DFT results

| Compound | Symmetry | System | Functional | Remark | Result |
|---|---|---|---|---|---|
| reaction Ru(CH2CHCH2)2(cod)(g) + 7 N2H4(g) → Ru(s) + 14 HCN(g) + 18 H2(g) | - | cod: 1,5-cyclooctadiene | CCSD(T) with measured sublimation enthalpies | - | heat of reaction at 298 K (ΔH) 9.86 eV |
| benzotriazole adsorbed on W(110), with half a layer of O in threefold hollows (2×1) | - | coverage 0.88 × 10¹⁴ cm⁻², molecular state | r2SCAN+rVV10 | - | net charge of the adsorbed species by Bader partitioning -0.33 e; adsorbate-induced work-function shift, Δφ -1.30 eV |
| gas-phase dissociation GaMe2(StBu)⁺ → GaMe(StBu)⁺ + CH3 | - | - | ωB97M-V//ωB97X-D3(BJ) | not checked against measurements | ΔE_diss(0 K) 1.11 eV |
| amorphous InGaZnO4 (cooled at 3 K/ps) | - | Ga atom (neighbours O at 1.82, 1.84 and 1.88 Å; H at 1.63 Å; nearest metal In at 2.89 Å; 1.63 Å from the defect) at interstitial H (charge -1; as H on metal; nearest metals Ga at 1.6 Å, In at 2.1 Å, Zn at 2.6 Å, Zn at 3.2 Å and Zn at 3.3 Å) | HSE06 ΔSCF on r2SCAN geometries | not checked against measurements; a learned potential made the glass; usually not the lowest form at this charge; includes a lasting rearrangement of the glass; without the cell's charged background, about 0.2 eV higher per unit of positive charge | EB(Ga 2p) − ⟨EB(Ga 2p, defect-free film)⟩ -0.12 eV |
| Si-N bond scission by aqueous HF in Si(OH)3-NHSiF3 (a model cluster for Si3N4) | - | 3 added explicit waters, c(etchant) = 1 mol/L, along the associative path | ωB97M-V/C-PCM//B3LYP-D4 | this method missed its lab check | ΔG of the reactant complex vs. separated reactants (25 °C) 19.8 kJ mol⁻¹; ΔG‡(TS1) relative to separated reactants (Si–F formation + 2 H transfers, 25 °C) 66.9 kJ mol⁻¹; free-energy difference at 25 °C (first intermediate, an adduct, minus separated reactants) 30.2 kJ mol⁻¹; Gibbs free energy change from the isolated reactants to the second transition state (hydrogen transfer) at 25 °C 48.1 kJ mol⁻¹; Gibbs energy ΔG of the 2nd intermediate (addition complex) relative to the infinitely separated reactants at 25 °C 10.2 kJ mol⁻¹; Gibbs free energy of the product complex relative to the separated reactants at 25 °C -28.5 kJ mol⁻¹ |
| hexagonal PbCdCa | P-62m, hexagonal | DFT-r2SCAN optimised crystal structure | r2SCAN + Boltzmann transport with a constant mean free path | this method missed its lab check; a component's sign depends on the scattering that is assumed | 295 K ordinary Hall coeff. (low field, B along a, − for electrons, + for holes) -21.1 ×10⁻¹⁰ m³/C; weak-field ordinary Hall constant at 295 K for a c-axis field (positive if hole-like) -2.61 ×10⁻¹⁰ m³/C; ordinary RH at 295 K (low-field limit, directional average, negative if electron-like) -14.9 ×10⁻¹⁰ m³/C |
| polar orthorhombic Hf0.5Zr0.5O2 with Ti substituting for 6.25% of the cations | - | in-plane lattice fixed to the polar phase's (111) plane at -1% biaxial strain, most stable orientation of this phase, one Hf15Zr15Ti2O64 special quasirandom structure | DFT (PBEsol) | not checked against measurements | energy above the polar Pca2_1 film 0.0 meV per formula unit |
| monoclinic ZrO2 | P21/c | Se on O's site, on the 4e site with 3 Zr + 1 O neighbours at a mean 2.21 Å | DD-RSH-CAM | - | charge-state transition level (+4/+2) referenced to the VBM 2.47 eV; charge-state transition level (+4/+2) under the CBM 3.82 eV; charge-state transition level (+2/0) referenced to the VBM 3.08 eV; charge-state transition level (+2/0) under the CBM 3.21 eV; charge-state transition level (0/−2) referenced to the VBM 5.91 eV; charge-state transition level (0/−2) under the CBM 0.38 eV |
| adsorbate reaction NH* + O* ⟶ OH* + N* on the (211) surface of iridium | - | - | harmonic transition-state theory on rev-vdW-DF2 | this method missed its lab check on barriers | log10(kf/s⁻¹) at 200 °C, per site at unit coverages 1.7; log10(kf/s⁻¹) at 300 °C, per site at unit coverages 3.5; log10(kf/s⁻¹) at 400 °C, per site at unit coverages 4.8; log10 kb (s⁻¹ per site, unit coverages) at 300 °C 4.9 |
| Hf(NMe2)4 adsorbed on bare β-Ga2O3(010) | - | coverage 0.73 × 10¹⁴ cm⁻², molecular state | r2SCAN+rVV10 | partly dissociated, with a bond stretched by over 18%; the surface is metastable, as it has a lower form; a bond of the surface opens | deformation energy of the substrate 2.67 eV; deformation energy of the adsorbate 4.47 eV; adsorbate-surface interaction energy E_int at the adsorbed geometry -12.75 eV; non-local van der Waals contribution to the adsorption energy -1.10 eV |
| bare ruthenium(0001) versus amorphous TiO2, OH coverage 4.1 nm⁻² | - | initial uptake of tricarbonyl(trimethylenemethane)ruthenium after the inhibitor butylphosphonic acid (100 Pa; a full layer wherever it stays), p_precursor = 10 Pa | transition-state theory on r2SCAN+rVV10 (no better than guessing on published processes) | this method missed its lab check on sticking probabilities; first steps on ideal surfaces, not a film's selectivity; one patch of a glass that a learned potential made; this approach missed its lab check on selectivity; uptake on Ru(0001) is rough; uptake on TiO2 may be too high | log10 of the Ru(0001)/TiO2 uptake rate ratio at 150 °C -56.3; log10 of the Ru(0001)/TiO2 uptake rate ratio at 250 °C -45.6 |
| borosilicate glass with an atomic ratio B:Si = 4:15 (modeled as Si30B8O72) | - | reaction B-O + NH3 → B-NH2 + H-O of one molecule with one B-O bond, single representative site, bond length 1.36 Å, bond angle 125° at the leaving O, nearest neighbors 3 O for the attacked B and 1 B and 1 Si for the leaving O | PBE0-D3(BJ) on r2SCAN+rVV10 geometries | not checked against measurements; the glass is a bond-switching model | initial-state energy (molecule next to the bond) referenced to the free gas and the bare glass -0.92 eV |